Compound, System, Theory, Remark, "ΔE_B(Ga 1s, initial state) with respect to the pristine-film Ga average [eV]", Initial-state gallium 1s core-electron binding energy minus that of the same atom without the defect [eV]
reduced-density amorphous InGaZnO4 (ρ = 5.24 g cm⁻³), "Ga atom (bonded to 4 O; 3.09 Å from the defect) at interstitial H (charge -1; as H on metal; nearest metals In at 1.9 Å, In at 2.1 Å, Ga at 3.1 Å, Ga at 3.1 Å and Zn at 3.4 Å)", DFT (r2SCAN), "not checked against measurements; a learned potential made the glass; usually not the lowest form at this charge; without the cell's charged background, about 0.2 eV higher per unit of positive charge; with the core hole its sign may differ", -0.06, 0.03